Computed values

With HSE06, we obtain for Nb on Hf's site near the interface of amorphous HfO2 on amorphous SiO2 (0.2 Å into the amorphous HfO2 from interface 2, at a site bonded to 7 O) (remark: one site in one model) a net spin magnetic moment in charge state +1 of 0.00 μB, a Nb–O bond length, the shortest bond of the Nb atom, in charge state +1 of 1.918 Å and an IAO charge on the niobium atom (q = +1) of 1.90 e. With PBEsol, we obtain for random substitution of iridium by hafnium in iridium (Ir) (Fm-3m, cubic) (12.0 defects per 100 lattice sites) an electronic density of states at the Fermi energy, N(E$_{F}$) of 0.83 states/(eV atom). Calculations on an O atom (bonded to 4 In; 3.62 Å from the defect) at an O vacancy holding one H (charge -1; as H on metal; the missing O was bonded to 3 In; nearest metals In at 1.7 Å, In at 1.9 Å, In at 2.2 Å, In at 3.3 Å and In at 3.7 Å) in amorphous InZnO_x (In/Zn = 2/1) with r2SCAN (remark: such values missed their lab check; a learned potential made the glass; it may ionize in a larger cell; metals trap two of the electrons, and in HSE06 such forms are almost never as stable as charge +1) yield an oxygen-17 quadrupolar coupling C_Q of 2.15 MHz and an electric field gradient asymmetry parameter of 0.54. With optB88-vdW//rev-vdW-DF2, we obtain for the reaction SiI2N(C(CH3)(NCH(CH3)2))(CH(CH3)2)* → iPr-amd* + SiI2* on Ni/Si-terminated NiSi(010) (axes b < a < c) (iPr-amd: N,N'-diisopropylacetamidinate) (remark: not checked against measurements) a reaction energy E$_{rxn}$, non-interacting separate adsorbates of -1.13 eV. Calculations on inward diffusion of S at the Si-terminated C49-TiSi2(021) surface (axes a < c < b, 1.2 S atoms/nm², from its most stable site up to 2.37 Å deep to that 2.37 to 4.73 Å deep) with BEEF-vdW + harmonic transition-state theory on rescaled rev-vdW-DF2 geometries and vibrations (remark: not checked against measurements; the real surface would probably be partly covered by its own adatoms; a host atom moved far off its site; metastable, as a structure with a displaced host atom lies over 1 eV lower) yield a log₁₀(k/s⁻¹) at 200 °C of -17.7, a log₁₀(k/s⁻¹) at 300 °C of -12.4 and a log₁₀(k/s⁻¹) at 400 °C of -8.7. With r²SCAN molecular dynamics, we obtain for one impact of a neutral 25 eV He atom on clean W(100) (incidence along the surface normal, impact parameters of 1.86 Å and 1.99 Å with respect to two first-layer W atoms, surface temperature 0 K, depth counted downward from the top host atom) (remark: one trajectory, not a mean) a projectile depth d(t = 12.4 fs) of 0.89 Å, a projectile depth d(t = 14.9 fs) of 1.31 Å, a projectile depth d(t = 28.4 fs) of 3.91 Å, a projectile depth d(t = 50.9 fs) of 4.13 Å, a projectile depth d(t = 125.9 fs) of 6.77 Å and a projectile depth d(t = 276.3 fs) of 5.84 Å. Calculations on the boron-carbon pair (B$_{Si}$–C$_{N}$) in β-silicon nitride (on N bonded to 3 Si at 1.73 Å on average, magnetization 1 μB per cell at charge +1 and 0 μB per cell at charge 0) with DD-r²SCAN (remark: from an extrapolated curve; such barriers missed their lab check, and real ones can be far lower) yield a hole capture barrier E$_{b}$ (classical, CCD, initial charge state q = 0) of 0.02 eV and a Marcus barrier for hole capture in charge state 0 of 0.00 eV. Calculations on rutile TiO2 with 1 Bi for Ti and 1 F for O in 16 formula units (lowest arrangement found, stress-free, space group Fmm2, the ideal rutile cell's axes a ≤ b) with r²SCAN+rVV10 (remark: not checked against measurements; the rutile cell can't hold a distortion that may lower it; functionals disagree on whether it's polar; undoped rutile TiO2 comes out much too soft; includes local shifts around the defects) yield a mean Ti polar displacement along the a axis of 0.036 Å, a mean Ti polar displacement ⟨u$_{b}$⟩ of 0.036 Å and a mean polar off-centring of titanium along the c axis of 0.000 Å. With r2SCAN, we obtain for Rh at the Σ3 (112)[1-10] symmetric tilt grain boundary in bcc Mo (substituting on the most compressed Mo site, one solute atom per 0.73 nm²) (remark: this method missed its lab check) an energy change on moving the solute from a substitutional site in bulk Mo to the segregation site of -0.13 eV. With r²SCAN molecular dynamics, we obtain for the recoil ejection of Ga from the surface of β-phase Ga$_{2}$O$_{3}$(010), clean and reconstructed (15.52 eV recoil of an Ga lying 0.29 Å below the topmost atom (4 Ga-O bonds to the surface) at 25° to the outward normal, random open azimuth, 1.37 nm² supercell, 0 K, one trajectory) a kinetic energy of Ga along the surface normal at t = 9.76 fs of 11.09 eV, a kinetic energy of Ga along the surface normal at t = 19.12 fs of 8.55 eV, a kinetic energy of Ga along the surface normal at t = 29.64 fs of 6.90 eV, a kinetic energy of Ga along the surface normal at t = 41.08 fs of 5.92 eV, a kinetic energy of Ga along the surface normal at t = 55.33 fs of 5.08 eV and a kinetic energy of Ga along the surface normal at t = 68.4 fs of 4.33 eV. Calculations on the gas-phase reaction WOCl$_{4}$ + CH$_{3}$CH$_{2}$OH → WO(CH$_{3}$CH$_{2}$O)Cl$_{3}$ + HCl with ωB97X-D3(BJ) yield a molar activation entropy from infinitely separated reactants along the singlet reaction path at 1 bar and 298 K of -167.7 J/(mol K) and a ZPE contribution to ΔH‡ relative to the separated reactants on the singlet surface of -9.1 kJ mol⁻¹. Calculations on the etch step (*NH)2(*O)SiF + HCl(g) → (*NH)2SiClF + *OH (HCl breaking the Si-O back bond) on a-Si$_{2}$N$_{2}$O slab carrying 1.7 NH$_{2}$, 3.4 OH and 3.4 NH per nm² of surface (initial-state bond distances at the Si site: 1.59 Å to F, 1.64 Å to O, 1.69 and 1.71 Å to N, with the 1.64 Å bond breaking, surface cell of 1.18 nm²) with RPBE//r²SCAN+rVV10 (remark: not checked against measurements; its edge-sharing tetrahedra may be unusually reactive; one patch of a glass that a learned potential made; one site of one small amorphous model; the surface is metastable, as it has a lower form) yield a product energy minus the sum of the isolated reactant energies of 0.20 eV. With rev-vdW-DF2, we obtain for the band of the symmetric Ru-C stretch of CH3 bonded to three Ru (one mode per cell) at the reacting site after the step InMe3 → InMe2* + Me* on clean Ru(0001) (in-plane cell area of 1.0 nm²) (remark: not checked against measurements; the product may have lower forms) a surface-normal component of the infrared intensity per cell of 0.1 km/mol. With optB88-vdW on rev-vdW-DF2 geometries, we obtain for an ordered monolayer of the thiol C11H25NS (R-SH → RS* + ½ H2, R = 11-aminoundecyl) on clean Pt(111) (coverage 3.75 molecules nm⁻², 1 per surface cell) (remark: not checked against measurements; noisy by about 0.05 eV) a substrate work function before coating of 5.98 eV. Calculations on one F atom replacing one O atom in amorphous Ga-Zn oxide (Ga:Zn atomic ratio 5:1) (in place of an O atom that was bonded to Ga at 1.81 and 1.92 Å and Zn at 2.02 Å, Fermi level at the bottom of the conduction band, with 1/2 F$_{2}$ and 1/2 O$_{2}$ as references) with r2SCAN (remark: a learned potential made the glass; not checked against measurements; one site in one model; the ion has left its site, so it's more like an interstitial near a neutral vacancy) yield a defect formation energy, q = -1 of 0.63 eV. With HSE06, we obtain for an N(Si)2 dangling-bond defect near the interfaces of Si$_{3}$N$_{4}$ with the polar faces of Al$_{0.25}$Ga$_{0.75}$N (Al$_{0.25}$Ga$_{0.75}$N(0001) metal face/a-Si$_{3}$N$_{4}$ interface 1, 5.3 Å into the Si$_{3}$N$_{4}$) (remark: one site in one model; this method missed its lab check) an ε(+1/0) − E$_{VBM}$, Al$_{0.25}$Ga$_{0.75}$N of 1.99 eV and an ε(0/-1) − E$_{VBM}$, Al$_{0.25}$Ga$_{0.75}$N of 2.08 eV. With r²SCAN+rVV10 on r²SCAN geometries, we obtain for interstitially incorporated In in amorphous Zr$_{2}$Al$_{2}$O$_{7}$ (charge state q = 0, lowest-energy site per supercell, averaged over supercells) (remark: not checked against measurements; a learned potential made the glass; charge or spin leaves the guest in some cells) a dissolution energy relative to bulk In of 2.43 eV and an E$_{sol}$ vs. isolated In atom of -0.22 eV. With r2SCAN, we obtain for a Zn atom (bonded to 4 O; to 5 O without the defect; 2.55 Å from the defect) at interstitial H (charge -1; as a hydroxyl; nearest metals Zn at 2.5 Å, Zn at 2.5 Å, Zn at 2.6 Å, Zn at 2.7 Å and In at 2.9 Å) in amorphous InZnO_x (In/Zn = 1/5) (remark: not checked against measurements; a learned potential made the glass; it may ionize in a larger cell; metals trap two of the electrons, and in HSE06 such forms are almost never as stable as charge +1; includes a lasting rearrangement of the glass; without the cell's charged background, about 0.2 eV higher per unit of positive charge; with the core hole its sign may differ) an initial-state Zn 1s core-level shift (CLS) from the mean Zn binding energy in the defect-free film of 0.79 eV and an initial-state Zn 1s core-level binding energy shift relative to the same atom in the defect-free structure of 0.51 eV. Calculations on the third saddle point along the reaction coordinate for Zr–O cleavage by HF$_{2}$⁻ in water (ZrO$_{2}$ modeled as a Zr(OH)$_{3}$-OZr(OH)$_{3}$ cluster) (4 further explicit waters, etchant at 1 mol/L, a path on which the metal first binds the new group; at this point: Zr-O forms and Zr-O breaks) with B3LYP-D4/C-PCM yield an internuclear distance of the scissile Zr–O bond to the leaving group of 3.035 Å, an imaginary frequency magnitude of 75 cm⁻¹, a zirconium–oxygen separation along the forming bond of 2.378 Å and a ∠(incoming group···central atom–leaving group) of 54 deg. With r2SCAN, we obtain for SiC (P63mc) (wurtzite structure, in tension along [10-10], other stresses relaxed) (remark: not checked against measurements) an engineering strain corresponding to the ideal tensile strength of 17.5 %. Calculations on an O atom (bonded to 1 In and 2 Ga at 1.84 to 2.22 Å) in In-Ga-Zn oxide (amorphous, 1:3:2 metal atomic ratio) (no defects, quench #8) with LAK on r²SCAN geometries (remark: such values missed their lab check; a learned potential made the glass) yield an oxygen-17 quadrupolar coupling C_Q of 4.03 MHz. With DD-RSH-CAM, we obtain for beryllium replacing yttrium (Be$_{Y}$) in Al$_{3}$YN$_{4}$ (Cm, monoclinic) (chemically ordered alloy) a shortest Be–N bond length, q = +1 of 1.75 Å, a Δr(Be) from the lattice site, q = +1 of 0.36 Å, a shortest Be–N bond length, q = -1 of 1.78 Å and a Δr(Be) from the lattice site, q = -1 of 0.08 Å. Calculations on an O atom (of a hydroxyl; neighbours Ga at 1.88 Å (which has 4 O), In at 2.15 Å (6 O); H at 0.988 Å; 0.99 Å from the defect) at interstitial H (charge +1; as a hydroxyl; nearest metals Ga at 2.4 Å, In at 2.5 Å, Ga at 2.5 Å, Ga at 2.8 Å and Ga at 3.0 Å) in amorphous In-Ga-Zn oxide (In:Ga:Zn = 2:3:1) with r²SCAN with half a core hole (remark: such values missed their lab check; a learned potential made the glass; includes a lasting rearrangement of the glass) yield a defect-induced shift of the same atom's O K-edge onset of 1.88 eV and a shift in the center of gravity of the O K-edge absorption relative to the same atom without the defect of 1.23 eV. With LDA, we obtain for rutile TiO2 with 1 In for Ti and 1 Cl for O in 16 formula units (lowest arrangement found, stress-free, space group Cm, the ideal rutile cell's axes a ≤ b) (remark: not checked against measurements; the rutile cell can't hold a distortion that may lower it; undoped rutile TiO2 comes out much too soft; includes local shifts around the defects) a mean Ti polar displacement along the a axis of 0.012 Å, a mean Ti polar displacement ⟨u$_{b}$⟩ of 0.028 Å and a mean polar off-centring of titanium along the c axis of 0.000 Å.